Simulation summary

GaAl₃P₄ in P-43m, yttrium dopant on an aluminum site, atomically ordered alloy
functional: HSE06 hybrid DFT
minimum Y–P interatomic distance in charge state 0: 2.64 Å
distance of the Y atom from the lattice site, charge 0: 0.03 Å